r²SCAN with semicore states gives an O atom (bonded to 1 In, 2 Ga and 1 Zn at 1.91 to 2.20 Å) in melt-quenched amorphous InGaZnO₄ (quench rate 270 K/ps) (defect-free, quenched sample 1) (remark: such values missed their lab check; a learned potential made the glass) a ¹⁷O C_Q of 0.97 MHz.